formula; system; theory; remark; result
Si0.5Ge0.5(100)(2×1) with one H per dimer atom, after H-to-F exchange of 0.8 H/nm²; reaction H(surface) + 1/2 F2(g) → F(surface) + 1/2 H2(g), 1.23 nm² surface cell; RPBE//r2SCAN+rVV10; "r2SCAN+rVV10 missed its lab check on metals; one random arrangement of the alloy"; cumulative average reaction energy up to this coverage, starting from zero -3.55 eV
initially clean monoclinic HfO2(-111) with 6.9 × 10¹⁴ O atoms per cm² replaced, each by 2 Cl atoms; reaction O(surface) + 2 HCl(g) → 2 Cl(surface) + H2O(g), 1.31 nm² surface cell; RPBE//r2SCAN+rVV10; "not checked against measurements; a rebuilt layer, which a real surface needn't reach"; "cumulative average reaction energy up to this coverage, starting from zero -0.27 eV; incremental reaction energy, averaged from 5.3 per nm² up to this coverage 0.25 eV"
aluminum (111) surface, bare before adsorption, with 7.3 × 10¹⁴ I atoms/cm² adsorbed; reaction 1/2 I2(g) → I(surface), 0.83 nm² surface cell; rev-vdW-DF2//r2SCAN+rVV10; "r2SCAN+rVV10 missed its lab check; a rebuilt layer, which a real surface needn't reach"; "cumulative average reaction energy up to this coverage, starting from zero -1.32 eV; incremental reaction energy, averaged from 4.8 per nm² up to this coverage -1.18 eV"
Cl-adsorbed NiAl(110) (θ = 17.3 Cl/nm², initially adsorbate-free surface); reaction HCl(g) → Cl(surface) + 1/2 H2(g), 0.92 nm² surface cell; rev-vdW-DF2//r2SCAN+rVV10; "r2SCAN+rVV10 missed its lab check; a rebuilt layer, which a real surface needn't reach"; cumulative average reaction energy up to this coverage, starting from zero -0.93 eV
copper (110) surface, bare before adsorption, with 5.6 × 10¹⁴ O atoms/cm² adsorbed; reaction O(g) → O(surface), 0.72 nm² surface cell; r2SCAN+rVV10; "this method missed its lab check; a rebuilt layer, which a real surface needn't reach"; cumulative average reaction energy up to this coverage, starting from zero -5.03 eV
hydroxylated β-Ga2O3(010) slab with initial terminal and bridging OH densities of 5.8 and 5.8 nm⁻², respectively, and Cl in place of 2.9 OH per nm²; reaction OH(surface) + 1/2 Cl2(g) → Cl(surface) + 1/2 O2(g) + 1/2 H2(g), 1.37 nm² surface cell; rev-vdW-DF2//r2SCAN+rVV10; not checked against measurements; cumulative average reaction energy up to this coverage, starting from zero 1.02 eV
molybdenum (100) surface, bare before adsorption, with 10.1 × 10¹⁴ S atoms/cm² adsorbed; reaction H2S(g) → S(surface) + H2(g), 0.79 nm² surface cell; RPBE//r2SCAN+rVV10; "r2SCAN+rVV10 missed its lab check; r2SCAN+rVV10's magnetism here may be an artefact"; cumulative average reaction energy up to this coverage, starting from zero -2.20 eV
hydroxylated rutile SnO2(110), with 4.7 terminal OH and 4.7 bridging OH per nm², after adsorbing 1.6 HCl per nm²; reaction HCl(g) → HCl(surface, split or whole), 1.29 nm² surface cell; HSE06//r2SCAN+rVV10; "not checked against measurements; sensitive to the slab's thickness"; "cumulative average reaction energy up to this coverage, starting from zero -1.00 eV; incremental reaction energy, averaged from 0.8 per nm² up to this coverage -1.09 eV"
monolayer MoS2, after adsorbing 5.7 H per nm²; reaction H(g) → H(surface), 1.40 nm² cell; RPBE//r2SCAN+rVV10; "not checked against measurements; this coverage is unstable against its neighbours, or a lower structure was missed"; cumulative average reaction energy up to this coverage, starting from zero -0.80 eV
surface obtained by adsorbing 2.7 HCl per nm² on bare a-Al2O3; reaction HCl(g) → HCl(surface, split or whole), 1.11 nm² surface cell; r2SCAN+rVV10; "not checked against measurements; a rebuilt layer, which a real surface needn't reach; one patch of a glass that a learned potential made"; "cumulative average reaction energy up to this coverage, starting from zero -2.04 eV; incremental reaction energy, averaged from 0.9 per nm² up to this coverage -1.76 eV"
originally adsorbate-free Ge(100) with buckled dimer rows in p(2×2) order, with 18.8 O nm⁻² added by adsorption; reaction 1/2 O2(g) → O(surface), 1.28 nm² surface cell; RPBE//r2SCAN+rVV10; "r2SCAN+rVV10 missed its lab check on metals; a rebuilt layer, which a real surface needn't reach"; "cumulative average reaction energy up to this coverage, starting from zero -2.25 eV; incremental reaction energy, averaged from 12.5 per nm² up to this coverage -2.12 eV"
partially Cl-substituted Si(110):H (one H per top Si atom, 2.4 H nm⁻² exchanged for Cl); reaction H(surface) + 1/2 Cl2(g) → Cl(surface) + 1/2 H2(g), 1.25 nm² surface cell; r2SCAN+rVV10; this method missed its lab check on metals; cumulative average reaction energy up to this coverage, starting from zero -1.79 eV
La2O3 (0001) facet (hexagonal phase, hydroxylated with OH, rearranged) after an areal HCl uptake of 5.0 nm⁻²; reaction HCl(g) → HCl(surface, split or whole), 1.20 nm² surface cell; rev-vdW-DF2//r2SCAN+rVV10; "not checked against measurements; a rebuilt layer, which a real surface needn't reach"; "cumulative average reaction energy up to this coverage, starting from zero -1.75 eV; incremental reaction energy, averaged from 3.3 per nm² up to this coverage -1.31 eV"
initially bare wurtzite-structure ZnO(10-10) in which each of 3.0 O per nm² has been replaced by 2 F; reaction O(surface) + F2(g) → 2 F(surface) + 1/2 O2(g), 1.34 nm² surface cell; RPBE//r2SCAN+rVV10; not checked against measurements; cumulative average reaction energy up to this coverage, starting from zero -4.41 eV
ruthenium (0001) surface, bare before adsorption, with 11.9 × 10¹⁴ Cl atoms/cm² adsorbed; reaction Cl(g) → Cl(surface), 0.76 nm² surface cell; r2SCAN+rVV10; this method missed its lab check; cumulative average reaction energy up to this coverage, starting from zero -3.36 eV
HCl-covered GaN(10-10) (3.0 HCl/nm², initially bare); reaction HCl(g) → HCl(surface, split or whole), 0.99 nm² surface cell; r2SCAN+rVV10; not checked against measurements; "cumulative average reaction energy up to this coverage, starting from zero -3.22 eV; incremental reaction energy, averaged from 2.0 per nm² up to this coverage -2.97 eV"
OH-bearing a-InGaZnO4 + 1.7 HCl(ads)/nm² in a rearranged geometry; reaction HCl(g) → HCl(surface, split or whole), 1.16 nm² surface cell; r2SCAN+rVV10; "not checked against measurements; a rebuilt layer, which a real surface needn't reach; one patch of a glass that a learned potential made"; "cumulative average reaction energy up to this coverage, starting from zero -1.84 eV; incremental reaction energy, averaged from 0.9 per nm² up to this coverage -1.65 eV"
initially bare NiSi(010), in the setting Pnma, whose b is the shortest axis, after adsorbing 10.6 Br per nm²; reaction HBr(g) → Br(surface) + 1/2 H2(g), 1.13 nm² cell; rev-vdW-DF2//r2SCAN+rVV10; "not checked against measurements; a rebuilt layer, which a real surface needn't reach; the starting surface has a lower form"; cumulative average reaction energy up to this coverage, starting from zero -1.01 eV
bixbyite-type Y2O3(111) with 6.2 HCl per nm² adsorbed on the clean surface; reaction HCl(g) → HCl(surface, split or whole), 1.94 nm² surface cell; HSE06//r2SCAN+rVV10; "not checked against measurements; a rebuilt layer, which a real surface needn't reach"; "cumulative average reaction energy up to this coverage, starting from zero -1.88 eV; incremental reaction energy, averaged from 4.6 per nm² up to this coverage -0.72 eV"
AlN(10-10), with one NH2 on each top Al and one H on each top N, after replacing 6.5 NH2 per nm² by Cl; reaction NH2(surface) + 1/2 Cl2(g) → Cl(surface) + 1/2 N2(g) + H2(g), 0.93 nm² surface cell; HSE06//r2SCAN+rVV10; not checked against measurements; cumulative average reaction energy up to this coverage, starting from zero -0.67 eV
OH-terminated 4H-SiC(0001) (one OH per surface Si) with 12.2 OH/nm² replaced by F; reaction OH(surface) + 1/2 F2(g) → F(surface) + 1/2 O2(g) + 1/2 H2(g), 0.98 nm² surface cell; HSE06//r2SCAN+rVV10; "r2SCAN+rVV10 missed its lab check on metals; a rebuilt layer, which a real surface needn't reach; on the hexagonally stacked one of this polytype's two terraces; the starting surface has a lower form"; cumulative average reaction energy up to this coverage, starting from zero -0.55 eV
Cl-adsorbed GaAs(110) (θ = 11.8 Cl/nm², initially adsorbate-free surface); reaction 1/2 Cl2(g) → Cl(surface), 1.35 nm² surface cell; RPBE//r2SCAN+rVV10; "r2SCAN+rVV10 missed its lab check on metals; a rebuilt layer, which a real surface needn't reach"; "cumulative average reaction energy up to this coverage, starting from zero -1.24 eV; incremental reaction energy, averaged from 8.9 per nm² up to this coverage -0.68 eV"
a-TiO2(101) (a = anatase), initially bare, with 1.7 O per nm² each replaced by 2 Br; reaction O(surface) + Br2(g) → 2 Br(surface) + 1/2 O2(g), 1.16 nm² surface cell; HSE06//r2SCAN+rVV10; not checked against measurements; cumulative average reaction energy up to this coverage, starting from zero 0.82 eV
α-quartz SiO2(0001) with 9.7 geminal silanols per nm², after adsorbing 0.7 HF per nm²; reaction HF(g) → HF(surface, split or whole), 1.44 nm² cell; RPA@PBEsol//r2SCAN+rVV10; not checked against measurements; cumulative average reaction energy up to this coverage, starting from zero -0.64 eV
fluorine-modified β-Si3N4(10-10), obtained from the clean surface by replacing 2.3 N/nm² with 3 F apiece; reaction N(surface) + 3 HF(g) → 3 F(surface) + NH3(g), 1.32 nm² surface cell; rev-vdW-DF2//r2SCAN+rVV10; "not checked against measurements; a rebuilt layer, which a real surface needn't reach"; "cumulative average reaction energy up to this coverage, starting from zero -6.96 eV; incremental reaction energy, averaged from 1.5 per nm² up to this coverage -6.34 eV"
initially bare cubic TaN(100), after replacing 1.3 N per nm² by O; reaction N(surface) + H2O(g) + 1/2 H2(g) → O(surface) + NH3(g), 0.77 nm² cell; rev-vdW-DF2//r2SCAN+rVV10; "not checked against measurements; a rebuilt layer, which a real surface needn't reach; r2SCAN+rVV10's magnetism here may be an artefact; the starting surface has a lower form"; cumulative average reaction energy up to this coverage, starting from zero -0.86 eV
nickel (111) surface, bare before adsorption, with 19.2 × 10¹⁴ H atoms/cm² adsorbed; reaction 1/2 H2(g) → H(surface), 0.62 nm² surface cell; r2SCAN+rVV10; this method missed its lab check; "cumulative average reaction energy up to this coverage, starting from zero -0.56 eV; incremental reaction energy, averaged from 14.4 per nm² up to this coverage -0.57 eV"
OH-bearing a-Ta2O5 + 4.7 HF(ads)/nm² in a rearranged geometry; reaction HF(g) → HF(surface, split or whole), 1.27 nm² surface cell; RPBE//r2SCAN+rVV10; "not checked against measurements; a rebuilt layer, which a real surface needn't reach; one patch of a glass that a learned potential made"; "cumulative average reaction energy up to this coverage, starting from zero -0.84 eV; incremental reaction energy, averaged from 3.1 per nm² up to this coverage -0.48 eV"
initially bare Ir(111), after adsorbing 3.9 N per nm²; reaction N(g) → N(surface), 0.76 nm² cell; r2SCAN+rVV10; this method missed its lab check; cumulative average reaction energy up to this coverage, starting from zero -5.04 eV
initially adsorbate-free monoclinic ZrO2(-111) after uptake of 1.5 HBr per nm²; reaction HBr(g) → HBr(surface, split or whole), 1.33 nm² surface cell; (RPA+rSE)@PBEsol//r2SCAN+rVV10; "not checked against measurements; rSE may overbind here"; cumulative average reaction energy up to this coverage, starting from zero -2.11 eV
platinum (111) surface, bare before adsorption, with 11.2 × 10¹⁴ Cl atoms/cm² adsorbed; reaction HCl(g) → Cl(surface) + 1/2 H2(g), 0.80 nm² surface cell; r2SCAN+rVV10; "this method missed its lab check; a rebuilt layer, which a real surface needn't reach; r2SCAN+rVV10's magnetism here may be an artefact"; cumulative average reaction energy up to this coverage, starting from zero -0.35 eV
hydroxylated bixbyite In2O3(111) [3.4 bridging OH nm⁻², 0.6 OH nm⁻² → Br]; reaction OH(surface) + HBr(g) → Br(surface) + H2O(g), 1.78 nm² surface cell; HSE06//r2SCAN+rVV10; not checked against measurements; cumulative average reaction energy up to this coverage, starting from zero -1.26 eV